* cubic Laves phase Zn₂Hf: r2SCAN+rVV10 electric field gradient Vzz at the Zn site 3.52 10²¹ V/m², ηQ(Zn) 0.00, highest zero-field nuclear quadrupole resonance (NQR) frequency of Zn-67 3.12 MHz, ⁶⁷Zn quadrupolar coupling constant (CQ) 10.38 MHz
* wurtsalt ZnZrN2 [P3m1]: r2SCAN+rVV10 electric field gradient Vzz at the Zn site -5.80 10²¹ V/m², ηQ(Zn) 0.00, highest zero-field nuclear quadrupole resonance (NQR) frequency of Zn-67 5.14 MHz, ⁶⁷Zn quadrupolar coupling constant (CQ) 17.12 MHz